Simulation summary

LDA gives tetragonal Li$_2$Au intermetallic (I4/mcm) a formation energy of -0.44 eV per atom.
vdW-DF predicts that ZnSnO2 (P4mm) has a formation energy of -1.30 eV per atom.